compound; space group; case; method; remark; result
GaGeTe; R-3m; Br on Te's site; DD-RSH-CAM; further charges may be stable; "(1-/1+) CTL above the VBM 0.87 eV; (1-/1+) CTL below the CBM 0.12 eV"
alphaII-VO(PO4); -; titanium dopant on a vanadium site; r2SCAN+rVV10 with HSE06 band edges; further charges may be stable; "(1-/0) CTL above the VBM 0.93 eV; (1-/0) CTL below the CBM 2.17 eV"
rhombohedral LaSb5O12; R-3m; hydrogen interstitial; DD-RSH-CAM; -; "(1-/1+) CTL above the VBM 4.81 eV; (1-/1+) CTL below the CBM 0.98 eV"
orthorhombic Ca3AlP3; Pnma; hydrogen interstitial; DD-RSH-CAM; -; "(1-/1+) CTL above the VBM 1.28 eV; (1-/1+) CTL below the CBM 0.45 eV"
monoclinic RbTi2Br9; P2/c; hydrogen interstitial; hybrid DFT (HSE06); -; "(0/1+) CTL above the VBM 1.87 eV; (0/1+) CTL below the CBM 0.82 eV; (1-/0) CTL above the VBM 1.97 eV; (1-/0) CTL below the CBM 0.73 eV"
brannerite-type MgV2O6; -; silicon dopant on a vanadium site; r2SCAN with HSE06 band edges; -; "(1+/2+) CTL above the VBM 1.11 eV; (1+/2+) CTL below the CBM 3.05 eV; (0/1+) CTL above the VBM 1.22 eV; (0/1+) CTL below the CBM 2.93 eV; (1-/0) CTL above the VBM 1.61 eV; (1-/0) CTL below the CBM 2.55 eV"
Sr2CaP2; Ibam; Ca vacancy; r2SCAN+rVV10 with HSE06 band edges; further charges may be stable; "(2-/0) CTL above the VBM 0.57 eV; (2-/0) CTL below the CBM 1.39 eV"
monoclinic Na2MgSi5O12; P2/c; hydrogen interstitial; r2SCAN with HSE06 band edges; -; "(1-/1+) CTL above the VBM 4.74 eV; (1-/1+) CTL below the CBM 2.27 eV"